Relaxed structures from a DFT study of the gas-phase protolysis RhCl3 + (CH3)2NNH2 → Rh(CH3N(CH3)NH)Cl2 + HCl

They can include metastable forms and fragments. Learned potentials proposed many of the starting structures.

A free molecule (2 C, 2 Cl, 7 H, 2 N and 1 Rh atoms, singlet), relaxed in ωB97X-D3(BJ):
14
pbc="F F F"
Rh -0.321 -1.097 1.425
C 1.52 -0.18 -0.656
H 1.984 0.719 -1.092
H 1.377 -0.946 -1.43
H 2.171 -0.566 0.14
N 0.213 0.161 -0.078
C -0.739 0.698 -1.062
H -0.909 -0.065 -1.834
H -1.689 0.913 -0.564
H -0.312 1.605 -1.519
N 0.304 0.737 1.169
H -0.504 1.353 1.285
Cl -0.595 -2.699 2.945
Cl -2.498 -0.633 1.27

A free molecule (2 C, 2 Cl, 7 H, 2 N and 1 Rh atoms, triplet), relaxed in ωB97X-D3(BJ):
14
pbc="F F F"
Rh -0.612 -1.563 -0.72
C 1.34 0.357 0.458
H 2.001 -0.279 -0.145
H 1.686 1.403 0.438
H 1.33 -0.021 1.488
N -0.027 0.274 -0.079
C -1.024 1.052 0.672
H -1.088 0.646 1.69
H -0.722 2.112 0.698
H -1.99 0.954 0.165
N -0.221 0.252 -1.438
H 0.69 0.225 -1.9
Cl -0.833 -2.774 -2.6
Cl -0.53 -2.639 1.274

The reactants' complex (2 C, 3 Cl, 8 H, 2 N and 1 Rh atoms, singlet), relaxed in ωB97X-D3(BJ):
16
pbc="F F F"
Rh -0.555 -0.917 1.381
Cl -2.759 -0.219 1.185
Cl 1.583 -1.412 2.137
Cl -1.132 -3.065 1.328
C 1.413 -0.131 -0.718
H 2.129 -0.295 0.093
H 1.327 -1.057 -1.299
H 1.697 0.709 -1.369
N 0.071 0.142 -0.146
C -0.884 0.49 -1.227
H -1.843 0.778 -0.788
H -1.032 -0.419 -1.823
H -0.443 1.288 -1.844
N 0.069 1.033 0.952
H -0.638 1.758 0.889
H 0.997 1.318 1.25
